compound  case  theory  remark  result
extra O atom at an interstitial site near the amorphous HfO2/amorphous InGaZn4O7 interface  1.9 Å deep in the a-HfO2 layer measured from interface 1, with bonds to 2 Hf and 1 O when charged +2, and to 4 Hf when charged -2  HISS  one site in one model; a metastable level in HSE06; the same calculation in HSE06 missed its lab check  (-1/-2) charge transition level above the VBM of amorphous InGaZn4O7 1.92 eV
extra H atom at an interstitial site near the amorphous Al2O3/amorphous InGaZn4O7 interface  4.5 Å inside a-Al2O3 from interface 1, coordinated by 1 O (q = +1) or 2 Al (q = -1)  HISS  one site in one model; one charge is only metastable; the same calculation in HSE06 missed its lab check  (+1/0) charge transition level above the VBM of amorphous InGaZn4O7 6.08 eV; (+1/-1) charge transition level above the VBM of amorphous InGaZn4O7 4.27 eV